Calculated properties

crystal  case  theory  remark  Rice-Wang change in work of separation per solute atom, solute on the SiC fracture surface (negative if embrittling) [eV]  change in ideal work of separation per unit area on solute segregation, solute remaining on the SiC surface [J/m^2]
interstitial B at the coincidence interface of C54 TiSi2(001) with Si-terminated 3C-SiC(111)  one solute atom per 0.59 nm², matched at 3:7 surface cells, rotated by 10.7°, SiC strained by 1.6% and 1%, with a the shortest axis and c the longest  r2SCAN  this method missed its lab check; an idealized interface, with no sites tried inside the SiC; a lower, rearranged form isn't counted; includes a transfer of charge that parted faces wouldn't have  -0.90  -0.24